Calculated properties

| Crystal | Symmetry | Theory | Result |
|---|---|---|---|
| Au4 P2 Sr1 | R3̄m, No. 166 | PBE | density of states within about 0.2 eV of the Fermi level 0.215 states/eV per atom |
| Au2 Bi1 In3 | R3m, No. 160 | PBEsol | density of states within about 0.2 eV of the Fermi level 0.390 states/eV per atom |
| Fe2Pd | I4/mmm | PBEsol | density of states within about 0.2 eV of the Fermi level 0.817 states/eV per atom; mean Fermi velocity 3.474 10⁵ m/s; spin polarisation near the Fermi level -59.73 %; largest spin moment on one atom 2.708 μB |
| Al4 As2 N1 P1 | Pmm2, No. 25 | PBEsol+D3 | density of states within about 0.2 eV of the Fermi level 0.201 states/eV per atom |